Cu substituting for Si at the coincidence interface of tetragonal WSi2(110) with Ti-terminated TiN(111), one solute atom per 0.71 nm², matched at 4:9 surface cells, rotated by 0.2°, TiN strained by 1.2% and 0.4%; GGA-PBEsol (remark: not checked against measurements; an idealized interface, with no sites tried inside the TiN); minimum segregation energy over all sites, relative to a substitutional site in bulk WSi$_{2}$ (negative if bound) 0.00 eV
Sn substituted for Si at the (211) twin boundary of C11b-type WSi$_{2}$, substituting for Si 1.2 Å from the boundary plane, one solute atom per 0.85 nm²; r²SCAN (remark: not checked against measurements); segregation energy from substitutional solution in the WSi$_{2}$ bulk (negative when the solute is bound) -0.19 eV